Simulation summary

When AgTaS3 [Pnma] is calculated with HSE06, the calculated least direct gap is 1.36 eV.
When Sr2(SO4)2·H2O [P3121] is calculated with r2SCAN, with faces that a learned potential relaxed and DFT didn't, the formation energy of a 5 nm particle, from slabs that a learned potential relaxed and DFT didn't is -2.078 eV per atom.
When Pt4AgSn5(510) [Cmcm] is calculated with r2SCAN, the surface energy is 0.92 J/m2.
When the (111) surface of Zr5Ge2 [C2/c] is calculated with r2SCAN, the surface energy is 1.88 J/m2.
We ran the study of doping limits (r2SCAN, against HSE06's band edges) on spinel magnesium indium oxide and found that its p-type doping limit above the valence-band top is 2.01 eV and its n-type doping limit below the conduction-band bottom is -0.26 eV.
We ran r2SCAN on CaAl4(110) [I4/mmm] and found that its work function is 3.92 eV.
When Mg9Te2Se5S2 [Pmn21] is calculated with HSE06, the calculated band gap is 2.32 eV.
When BaThZr5Pb [Cmcm] is calculated with PBEsol, the volume is 27.4 Å³/atom.
When BaSr2RhPd2B3N3 [P-4m2] is calculated with r2SCAN, the volume is 15.1 Å³/atom.
We ran r2SCAN on Hf4Ga3 [I-43d] and found that its density is 11.25 g/cm³, its energy above competing phases is 143 meV/atom, its cohesive energy is 5.26 eV/atom and its states at Fermi level is 0.51 per eV per atom.
When Be2BPN4 [I-4] is calculated with HSE06, the bulk modulus in HSE06 is 281 GPa, the shear modulus in HSE06 is 243 GPa and the Young's modulus in HSE06 is 566 GPa.
When SbAsO5 [C2] is calculated with r2SCAN+rVV10, the bulk modulus is 156 GPa.